[r2SCAN+rVV10] BiInS2 (P3m1, no. 156) (remark: elastically unstable): C11 = 96.0 GPa, C12 = 38.3 GPa, C13 = 12.4 GPa, C33 = 102 GPa, C44 = -6.9 GPa, C14 = 0.8 GPa
[DFT (r2SCAN)] MgGa4O7 (C2/c): C44 = 64.9 GPa, C55 = 59.4 GPa, C66 = 25.4 GPa, C15 = 4.7 GPa, C25 = 4.5 GPa, C35 = -19.9 GPa